First-principles data

crystal  symmetry  system  method  calculated band gap [eV]
YTiPd6  Pmm2  on the lattice of YTiAu6  mBEEF  0.00